DFT results

the SrGaBi (100) surface [Pnma, no. 62] (12.5 Å thick) was studied in rev-vdW-DF2 (remark: doubtful: it includes the strain energy of another functional's geometry), where its specific surface energy equals 0.7 J/m².
A Cd_Zn center (site 1 of 2) in MgZn4O5 [Immm, no. 71] (1 out of 20) was studied in r²SCAN, where its substitution energy E_sub equals 1.2 eV.
BaMgAuGe2 [F222, no. 22] was studied in MS2, where its DOS within ~0.4 eV of EF equals 0.272 states/eV per atom.
Within PBEsol+SOC, a Pt_V center in scheelite-type YVO4 (1 out of 4) (remark: doubtful: the moment doesn't fit the electron count, so bands are partly filled on this k-mesh) is found to have a total spin magnetic moment of the cell of 0.627 Bohr magnetons, a largest local magnetic moment (spin contribution) of 0.211 Bohr magnetons and a largest single-atom μ_orb (magnitude) of 0.091 Bohr magnetons.